r2SCAN+rVV10 gives the reaction Si2H6(g) → SiH3* + SiH3* (dissociative adsorption; the two halves go to facing atoms of two dimer rows) at whichever two nearby dimer atoms give the lowest path (bare Si and bare Si) on clean Si(001)-2×1, calculated in a cell of four dimers (1.18 nm² slab cell) (remark: a state with two lone dangling bonds may have a lower, spin-polarized form; its electronic state is in doubt) a newly formed Si–Si bond length in the product (shorter of two) of 2.34 Å and a d_Si–Si in the final state (FS), longer of two bonds formed of 2.35 Å. r2SCAN+rVV10 gives the reaction SiHCl3(g) → SiHCl2* + Cl* (dissociative adsorption) at the two atoms of one dimer (bare Si and bare Si) on H-terminated Si0.5Ge0.5(001)-(2×1) apart from the reaction site, pseudomorphically strained to Si (−2.0%) (2.36 nm² slab cell) (remark: one random arrangement of the alloy) a Si-Si bond length of the newly formed bond in the product of 2.34 Å and a Cl-Si bond length of the newly formed bond in the product of 2.08 Å. r2SCAN+rVV10 predicts that the reaction SiCl2(g) + H* → SiHCl2* (insertion in a surface bond) at a surface Si atom on hydrogen-passivated silicon (001) 2×1 surface with one buried C atom just under the reaction site (2.36 nm² slab cell) has a Si-Si bond length of the newly formed bond in the product of 2.34 Å and a Si-H bond length of the newly formed bond in the product of 1.48 Å.